Simulation summary

## HfS (hafnium monosulfide) (space group P63mc)
r²SCAN results
density: 8.406 g/cm3
⟨dNN⟩: 2.467 Å
unit-cell edge length a: 3.447 Å
unit cell dimension c: 8.083 Å
shortest interatomic distance involving Hf: 2.467 Å

## NaAgPtBr6 (space group P312)
HSE results
remark: doubtful: two programs disagree under PBEsol
density: 4.844 g/cm3